First-principles data

| crystal | symmetry | system | method | remark | result | measured |
|---|---|---|---|---|---|---|
| rhombohedral Cd2Fe3Si (cadmium iron silicide) | R-3m, rhombohedral | - | HSE12s | without LO-TO splitting | ω_max(Γ) 388 1/cm | - |
| tetragonal Cu2O (copper oxide) | P43212, tetragonal | - | SevenNet-0 (machine-learned potential) | - | E − E(Pn-3m) 35.46 meV atom⁻¹ | - |
| rutile SnO2 | - | +1.2% biaxial strain in the (110) plane | r²SCAN | - | cell parameter a 4.784 Å; c-axis lattice parameter 3.246 Å; ρ 6.737 g/cm³; mean NN distance 2.072 Å; shortest O–neighbor distance in the first coordination shell 2.058 Å; distance from oxygen to the furthest atom in its first coordination sphere 2.093 Å | unstrained SnO2 (P42/mnm): density 6.95 g/cm³ (298 K); unstrained SnO2 (tetragonal, P42/mnm): a = 4.738, c = 3.187 Å |
| monoclinic CaSb2S3O | Cm, monoclinic | - | vdW-DF2 | doubtful: it relaxed to a cell whose proportions differ from the given one's by over 8% | cell volume per atom 27 A^3/atom | - |
| hexagonal H | P63/mmc, hexagonal | at 2 GPa | HSE06+D3 | doubtful: two programs disagree under rVV10 | cell volume per atom 8 A^3/atom | - |
| perovskite KZnF3 | Pm-3m, cubic | +1.5% biaxial strain in the (001) plane | G0W0+BSE | - | ground-state direct-exciton binding energy 1.202 eV; EX (lowest bright state) 8.478 eV; RI at 589 nm (incl. excitons) 1.504 | unstrained KZnF3 (Pm-3m): refractive index 1.53 (at 589 nm) |
| tetragonal TiRh2Sn intermetallic | I4/mmm, tetragonal | - | GGA-PBEsol | - | lowest Γ-point phonon frequency excluding acoustic modes (imaginary reported as negative) 126.1 1/cm; ρph(300 K) in the ab plane 111.5 uOhm cm; phonon-limited resistivity along the c axis at 300 K 19.12 uOhm cm; electron-phonon coupling parameter 0.308; 300 K electron mean free path 7.588 nm | - |
| monoclinic LuNbO4 (lutetium niobium oxide) | C2/m, monoclinic | - | GGA-PBEsol | - | relative permittivity εr (electronic contribution, averaged over directions) 4.394; direction-averaged n(0) 2.096 | - |
| cubic LiLaRhSb (lithium lanthanum rhodium antimonide) | F-43m, cubic | - | GGA-PBEsol | - | B0 97 GPa | - |
| Nb2GaC MAX phase | P63/mmc, hexagonal | - | LAK | - | DOS near EF (about ±0.2 eV) 0.413 states/eV per atom | - |
| InGa3P3As | Amm2 | -1% uniaxial strain along [001] | r²SCAN | without LO-TO splitting | ω_max(Γ) 365 1/cm | - |
| orthorhombic BSeCl | Amm2, orthorhombic | +2% uniaxial strain along [010], other dimensions held | rVV10 | - | calculated smallest direct gap 1.833 eV | - |
| monoclinic Ag2ZnSiSe2S2 | C2, monoclinic | - | optB86b-vdW | - | cell volume per atom 22 A^3/atom | - |
| monoclinic Cu2HgSiSe3S | Cm, monoclinic | - | PET-MAD-S 1.6 (machine-learned potential) | - | Voigt–Reuss–Hill shear modulus 25.53 GPa; Young's modulus (Voigt–Reuss–Hill average) 67.64 GPa; maximum zone-centre phonon frequency ω_max of the modelled cell 443.2 1/cm; mixing energy relative to Cu2HgSiS4 and Cu2HgSiSe4 in the I-42m structure 3.520 meV atom⁻¹; isotropic Poisson ratio (VRH) 0.325; longitudinal sound velocity vl (polycrystalline) 4.054 km s⁻¹ | - |
| Sn2SiGe3 | Imm2 | - | GGA-PBEsol | - | ΔEf 0.1 eV atom⁻¹ | - |
| Ti2VC | P63/mmc | - | SCAN+rVV10 | doubtful: it includes the strain energy of another functional's geometry | ΔEf -0.4 eV atom⁻¹ | - |
| tetragonal La2Cr2O3Se2 | I4/mmm, tetragonal | - | HSE | not the ground state | highest spin moment of any atom 3.303 Bohr magnetons | - |
| monoclinic KRbAl2Se4 (potassium rubidium aluminum selenide) | Pm, monoclinic | - | GGA-PBEsol | - | ΔEf -1.1 eV atom⁻¹ | - |
| orthorhombic VWCN | Amm2, orthorhombic | - | SevenNet-0 (machine-learned potential) | without LO-TO splitting | ω_max(Γ) 647 1/cm | - |
| monoclinic NbP2 (niobium phosphide) | C2/m, monoclinic | +3.6% uniaxial strain along [010] | r²SCAN+rVV10 | - | elastic strain energy 14.45 meV atom⁻¹; σ (uniaxial, tension positive) 7.732 GPa | - |
| Sr2CaInN | P4/mmm | - | r²SCAN | - | DOS near EF (about ±0.2 eV) 0.831 states/eV per atom; Drude plasma energy ħω_p averaged over directions 3.023 eV; in-plane Drude plasma frequency 2.852 eV; unscreened plasma frequency along c 3.338 eV; product of resistivity and electron mean free path, averaged over directions 19.67 10⁻¹⁶ Ω m²; basal-plane ρλ 21.33 10⁻¹⁶ Ω m² | - |
| monoclinic Cs4Rb2OTe2 | C2/m, monoclinic | - | r²SCAN+D3(BJ)-ATM | - | relative permittivity εr (electronic contribution, averaged over directions) 3.967; direction-averaged n(0) 1.992 | - |
| AlBiO3 | C2/m | -1% biaxial strain in the (001) plane | r²SCAN+D4 | - | calculated smallest direct gap 3.286 eV | - |
| VTiCN | R3m | at 2.5 GPa | HSE | without LO-TO splitting | ω_max(Γ) 745 1/cm | - |